Computed values

Formula & Symmetry & Case & Theory & Electron affinity [eV] \\
\hline
ZrSnS$_2$Se$_2$ & C2/m & two-dimensional (2D) nanosheet, 2L & r2SCAN-L & 6.01 \\
Rb2AgBiCl6 & I4/m & (100) surface, 3.7 Å film & r2SCAN & 5.39 \\